First-principles data

According to RPBE//r2SCAN+rVV10, the reaction NH3(g) → NH2* + H* (dissociative adsorption; NH2 goes to the Si adatom and H to the Si rest atom) at an adatom and the nearest rest atom (bare Si and bare Si) on clean Si(111)-2×2 with adatoms (1.54 nm² cell) (remark: not checked against measurements; the surface has already gained unpaired spins) has an adsorption energy before reaction (negative if bound) of -0.41 eV.
At the LAK on r2SCAN geometries level, a Zn atom (bonded to 4 O; 3.88 Å from the defect) at an O vacancy holding two H (charge 0; as two H on metals; the missing O was bonded to 1 In and 3 Zn; nearest metals Zn at 2.1 Å, Zn at 2.1 Å, Zn at 2.3 Å, In at 2.3 Å and Zn at 3.2 Å) in non-crystalline In-Zn oxide of metal composition In:Zn = 1:3 (remark: such values missed their lab check; a learned potential made the glass) shows a quadrupole coupling C_Q of ⁶⁷Zn of 17.6 MHz.
According to PBEsol on r2SCAN+rVV10 geometries, Sn-doped rutile TiO2 (1 Sn replacing Ti in 8 formula units) (stress-free, space group C2/m, the ideal rutile cell's axes a ≤ b) (remark: not checked against measurements) has a mean Born effective charge of Ti along a of 6.06 e, a mean Born effective charge of Ti along b of 6.06 e, a mean Born effective charge of Ti along c of 7.39 e, a mean Born effective charge of Sn along a of 4.74 e, a mean Born effective charge of Sn along b of 4.74 e and a mean Born effective charge of Sn along c of 5.22 e.
According to ωB97M-V//r2SCAN+rVV10, the reaction Hf* + 4 Cl* + CH4(g) → Hf vacancy + HfCl3(CH3)(g) + HCl(g) at a top Hf atom (originally bonded to 4 O and 3 Cl) on HfO2(-111) (monoclinic, chlorinated surface, 9.2 Cl/nm²) (1.31 nm² cell) (remark: r2SCAN+rVV10 missed its lab check on which materials etch; includes the strain of a crowded layer; may include a rearrangement of the surface) has an overall reaction energy per atom removed of 3.79 eV.
According to r2SCAN+rVV10, the reaction Et2S → C4H9S* + H* (by C-H scission; Et2S = diethyl sulfide) on clean ruthenium (0001) surface (1.01 nm² cell) has a Bader charge of the reacting Ru atom at the transition state of 0.07 e, a Bader charge of the reacting C atom at the transition state of -0.22 e and a Bader charge of the reacting H atom at the transition state of -0.01 e.
At the r2SCAN on r2SCAN+rVV10 geometries level, an O atom (in Cl3GaHHfO2; bonded to H and Ga; accepting an H bond from O) of the adsorbed product of the step Ga-O-H* + HfCl4 → Ga-O-HfCl3* + HCl (earlier: GaMe3 binds at O-H and loses Me as CH4, then H2O replaces the grafted group's Me with OH, releasing CH4 (twice)) on α-cristobalite SiO2(101) with 4.9 single silanols per nm² (coverage 0.61 per nm²) (remark: the product may have lower forms) shows a Bader charge of O (ground state) of -1.25 e, a Bader charge of O (with the core hole, counting its charge) of -0.73 e and an adsorbate's gain of Bader electrons with the core hole (which overstates the charge transfer) of 0.16.
According to harmonic transition-state theory on optB88-vdW//rev-vdW-DF2, the reaction CH2CO* + O* → CHCO* + OH* on the W(110) surface (remark: the same calculation in rev-vdW-DF2 missed its lab check on barriers) has a log10 of the forward rate constant in s⁻¹ (200 °C, per site at unit coverages) of -2.9, a log10 of the forward rate constant in s⁻¹ (300 °C, per site at unit coverages) of 0.0, a log10 of the forward rate constant in s⁻¹ (400 °C, per site at unit coverages) of 2.0 and a log10 of the backward rate constant in s⁻¹ (300 °C, per site at unit coverages) of 5.5.
According to HISS, oxygen vacancy with incorporated fluorine near the interface between amorphous Al2O3 and the amorphous InGaZnO4 beneath it (2.0 Å into the amorphous Al2O3 from interface 1) (remark: one site in one model; a lower structure may be missing; not checked against measurements) has a passivation reaction energy (negative if exothermic) exchanging atoms with F2 molecules (Fermi level at mid-gap of amorphous InGaZnO4) of -4.01 eV and a passivation reaction energy (negative if exothermic) from HF, releasing 1/2 H2 (Fermi level at mid-gap of amorphous InGaZnO4) of -0.97 eV.
According to TASK on r2SCAN geometries, InGaZnO4 (R3m) with W on 11.1% of the In sites (1.4×10²¹ cm⁻³) (crystal with Ga and Zn in separate layers, periodic array of neutral dopants, at the undoped r2SCAN lattice, site symmetry m, no spin-orbit coupling) (remark: not checked against measurements; dopant states pin the Fermi level, so the carrier count is an estimate) has a magnetic moment per dopant of 2.93 μB, a magnetic moment on W of 2.31 μB and a magnetic moment on W's neighbors of -0.11 μB.
According to DFT (PBEsol), cerium-doped tetragonal-phase ZrO2 (P42/nmc), doping level 6.25% of cation sites (clamped to the polar phase's (001) plane at -2% biaxial strain, in its own lowest orientation, one quasi-random Zr30Ce2O64 cell) (remark: not checked against measurements) has a computed band gap (counting any defect levels) of 2.52 eV.
At the LAK on r2SCAN geometries level, a Ga atom (bonded to 4 O at 1.82 to 1.94 Å) in non-crystalline In–Ga–Zn oxide with [In]:[Ga]:[Zn] = 2:1:1 (defect-free, quenched sample 5) (remark: such values missed their lab check; a learned potential made the glass) shows a quadrupole coupling C_Q of ⁷¹Ga of -21.1 MHz.
According to HSE06 on r2SCAN+rVV10 geometries, polar Pca2₁ Hf0.5Zr0.5O2 containing Ca on 3.12% of cation sites together with compensating O-site vacancies on 1.56% of O sites (clamped to the polar phase's (111) plane at -3% biaxial strain, in its own lowest orientation, one quasi-random Zr16Hf15CaO63 cell) (remark: not checked against measurements) has a computed band gap (counting any defect levels) of 5.20 eV.
At the rev-vdW-DF2 level, the IrCl(CO)3(a) + SiH3(a) → Ir(CO)3(a) + SiH3Cl(a) step at the silicon-terminated (011) plane of IrSi (indexed with b < a < c) (remark: this method missed its lab check; only an estimate, as no saddle converged; further bonds break past the saddle) shows an activation barrier from the separately adsorbed reactants of 0.94 eV.
According to r2SCAN+rVV10, monoclinic (P21/c) HfO2 with Al on 6.25% of the cation sites, Ti on 3.12% of the cation sites and compensating vacancies on 1.56% of the O sites (stress-free, one quasi-random Hf29Al2TiO63 cell) has a monoclinic angle of 99.3 degrees and a volume per cation site of 33.96 Å³.
According to ωB97M-V/SMD//B3LYP-D4, the third intermediate in the aqueous cleavage of the Si-O bond of SiF3-OGe(OH)3 (a cluster model of SiGe's oxide) by H3PO4 (3 further explicit waters, etchant at 1 mol/L, associative path; at this point: adduct) has a Si-O Wiberg bond order (bond to the leaving group) of 0.41, an intrinsic atomic orbital charge on the central Si of 1.97 e and an intrinsic atomic orbital charge on the leaving O of -0.80 e.
At the r2SCAN meta-GGA level, an O atom (bonded to 1 Ga and 2 Zn; to 1 In, 1 Ga and 1 Zn without the defect; 2.50 Å from the defect) at interstitial H (charge -1; as a hydroxyl; nearest metals Zn at 2.4 Å, In at 2.6 Å, In at 2.6 Å, In at 2.9 Å and Zn at 3.2 Å) in low-density a-InGaZnO4 model with ρ = 4.75 g·cm⁻³ (remark: not checked against measurements; a learned potential made the glass; it may ionize in a larger cell; metals trap two of the electrons, and in HSE06 such forms are almost never as stable as charge +1; without the cell's charged background, about 0.2 eV higher per unit of positive charge; with the core hole its sign may differ) shows an initial-state O 1s binding-energy shift (relative to its element's mean in the defect-free film) of -0.53 eV and an initial-state O 1s binding-energy shift (relative to the same atom without the defect) of 0.09 eV.